Simulation summary

compound; space group; system; theory; remark; substitutional energy [eV]
pentavanadium octasulfide (V5S8); C2/m; Ta dopant on a vanadium site (Ta_V) (site 2 of 3), 1 in 10; HSE06 hybrid DFT; doubtful: it includes the strain energy of another functional's geometry; -2.61
Ir2La6RhRu; R3; Zr dopant on a La site (ZrLa) (site 2 of 2), 1 in 18; MACE-MPA-0 (machine-learned potential); -; 0.55
CuSc2Si3; Fmmm; Zn dopant on a Cu site (ZnCu), 1 in 6; DFT (PBEsol); -; 0.63
ordered Cd0.75Zn0.25Se0.5Te0.5; Pmm2; In dopant on a Cd site (InCd) (site 1 of 3), 1 in 12; r2SCAN+SOC; doubtful: it includes the strain energy of another functional's geometry; 0.99
Bi2STeI2; -; Se substituting for I (site 2 of 2) in a sheet, 1 in 12; DFT (PBEsol); -; 1.47
AgZn2Zr3; P4/mmm; Hf dopant on a Zr site (HfZr) (13-fold site), 1 in 12; PET-OMat-S (machine-learned potential); -; 0.16
As3Ga5InP3; P3m1; Zn dopant on an In site (ZnIn), 1 in 4; MACE-MPA-0 (machine-learned potential); -; -0.29
HfIr2Sc; P4/mmm; Fe dopant on an Ir site (FeIr), 1 in 16; r2SCAN meta-GGA; -; 1.86
BH3Na; P-1; K dopant on a Na site (KNa), 1 in 12; HSE06 hybrid DFT; -; -0.11
ordered Sn0.5Ge0.25Si0.25; I212121; P dopant on a Sn site (PSn) (next to 2 Ge and 2 Sn), 1 in 16; HSE06 hybrid DFT; doubtful: it includes the strain energy of another functional's geometry; 0.67
Cd4SeTe6Zn3; R3m; Bi dopant on a Te site (BiTe) (site 3 of 6), 1 in 18; r2SCAN+rVV10; doubtful: it includes the strain energy of another functional's geometry; 2.06
YScO3; Pnma; Re substituting for Sc, 1 in 8; HSE06 hybrid DFT; -; 7.49
Rh7Sb6Yb4; Im-3m; Pb dopant on a Sb site (PbSb), 1 in 24; optB86b-vdW; doubtful: it includes the strain energy of another functional's geometry; 1.03
Cs2F6KNi; Fm-3m; Ba dopant on a Cs site (BaCs), 1 in 8; r2SCAN+rVV10; -; -3.99
Ag3Au2In2; C2/m; Pd dopant on an Ag site (PdAg) (next to 5 Ag, 4 Au and 3 In), 1 in 12; r2SCAN meta-GGA; -; -0.54
CaMgSb; I4/mmm; Sc substituting for Ca, 1 in 18; HSE06 hybrid DFT; -; 0.45